DFT results

Calculations on the SiH4* → SiH3* + H* step on an Ru(0001) slab with 3.1 Me-amd per nm² already adsorbed (1.59 nm² cell, Me-amd: N,N'-dimethylacetamidinate) with RPBE//rev-vdW-DF2 yield a reverse activation barrier from the separately adsorbed products of 1.12 eV.